Calculated properties

GeO2 in the amorphous state, one H2 molecule
functional: PBE0-D3(BJ) on r²SCAN+rVV10 geometries
remark: not checked against measurements; a learned potential made the glass
solution energy at the lowest site (from the free gas, negative if bound, median over 5 cells): -0.14 eV

MgAl2O4 in the amorphous state, one Ar atom
functional: rev-vdW-DF2 on r²SCAN+rVV10 geometries
remark: not checked against measurements; a learned potential made the glass
solution energy at the lowest site (from the free gas, negative if bound, median over 5 cells): 1.52 eV